Calculated properties

- Ru(acac)3(ads) + H(ads) → Ru(acac)2(ads) + Hacac(ads) on Ru(10-11), Hacac: acetylacetone (enol), acac: acetylacetonate: harmonic transition-state theory on r2SCAN+rVV10//rev-vdW-DF2 (remark: the same calculation in rev-vdW-DF2 missed its lab check on barriers; close to its periodic image, so may depend on the cell's size; the saddle is only one stage's, and another may be higher; the barrier may be far too high, as the path may not begin at the reactant's lowest pose; DFT didn't follow the whole path) log10 of the forward reaction rate per site in s⁻¹ at unit coverages and 200 °C -5.6, log10 of the forward reaction rate per site in s⁻¹ at unit coverages and 300 °C -2.3, log10 of the forward reaction rate per site in s⁻¹ at unit coverages and 400 °C 0.0, common logarithm of the rate constant of the back reaction in s⁻¹ per site, at 300 °C and unit coverages 0.2